HSE gives CsIn2Br3 (Pmc21, #26) a theoretical smallest direct band-gap energy Eg,dir of 2.28 eV.